Calculated properties

r2SCAN+D3(BJ) predicts that In3GaTeSe3 (Pm) (-2.25% biaxial strain in the (001) plane, other dimensions held) has an effective mass of electrons of 0.14 m_e.
PBEsol predicts that YSc2AlN4 (C2) (+1.5% biaxial strain in the (100) plane, other dimensions held) (remark: doubtful: the gap is so narrow that the bands may be inverted) has an effective mass of electrons of 0.21 m_e.
PBE predicts that ScGa2AlO6 (R3) (+2.4% uniaxial strain along [0001], other dimensions held) has an effective mass of electrons of 0.37 m_e.
PBEsol gives Sc2TiSiO7 (Cm) (remark: doubtful) an effective mass of electrons of 3.32 m_e.
rev-vdW-DF2 predicts that Mg2Pb3S4Se (Imm2) (+3% biaxial strain in the (001) plane, other dimensions held) has an effective mass of electrons of 0.25 m_e.
r²SCAN gives ferroelectric orthorhombic hafnium(IV) oxide (at 2.5 GPa) an effective mass of electrons of 1.83 m_e.
PBEsol predicts that Ba2HfPbO6 (P4/mmm) (+1.5% biaxial strain in the (001) plane, other dimensions held) has an effective mass of electrons of 0.17 m_e.
PBEsol predicts that magnesium metasilicate (MgSiO3) (C2/m) has an effective mass of electrons of 0.39 m_e.